Within r2SCAN+U, SrNi2As2O8 (R-3) is found to have a formation energy of -1.81 eV per atom.
Within DFT-r2SCAN, the Nb-W-Ni compound NbWNi6 (Pmm2) is found to have a formation energy of -0.18 eV per atom.
Within r2SCAN+rVV10, Ag2CdGaSe4 (silver cadmium gallium selenide) (Pmn2_1) is found to have a volume of 25.6 Å³ per atom.
LiCd2GaS4 (I-42m) was studied in r2SCAN+rVV10, where its computed band gap equals 2.49 eV.
The (110) surface plane of Gd3B2N4 (Immm) was studied in DFT-r2SCAN, where its work function equals 2.71 eV.
K2NiP2 (Cmcm) was studied in r2SCANh, where its computed band gap equals 1.49 eV.
The (110) surface of Er2CuAl (P4/mmm) was studied in DFT-r2SCAN (remark: on (110), with the saddle 0.37 eV below the gas), where its barrier to splitting gaseous NH3 in r2SCAN equals 0.00 eV.
Within DFT-r2SCAN, a dilute Mo solute in tetragonal WSi2 (I4/mmm) is found to have a heat of solution of Mo of -1.42 eV, a heat of solution of Mo at saturation of 0.00 eV and a change of volume by one atom of Mo of 0.0 Å³.